Computed values

Compound	Space group	System	Functional	Remark	Result
MgPt4P	P4/mmm	(001) surface, slab: large	DFT-r2SCAN	-	CO adsorption energy (r2SCAN) -0.06 eV
rhombohedral Zr3Ga2N2	R-3m	slab: large	DFT-r2SCAN	−2.59 eV on another face	CO adsorption energy (r2SCAN) -0.59 eV
tetragonal CsPt4Si4(130) surface	I4/m	slab: large	DFT-r2SCAN	-	CO adsorption energy (r2SCAN) -1.60 eV
orthorhombic Sc2Hf3ZrC4N2(001) surface	Pmma	slab: large	DFT-r2SCAN	-	CO adsorption energy (r2SCAN) -0.73 eV
ThMo6S8	R-3	(11-20) surface	DFT-r2SCAN	-	CO adsorption energy (r2SCAN) -1.30 eV
hexagonal Ti4Ta2Sn3C4(11-20) surface	P-6m2	slab: large	DFT-r2SCAN	-	CO adsorption energy (r2SCAN) -2.58 eV
trigonal CuAuTe3(10-14) surface	P3m1	slab: large	DFT-r2SCAN	-	CO adsorption energy (r2SCAN) -0.51 eV
Ni4Ga2Ge5	R-3m	slab: large	DFT-r2SCAN	-	CO adsorption energy (r2SCAN) -1.14 eV; r2SCAN adsorption energy of H relative to that of CO 0.87 eV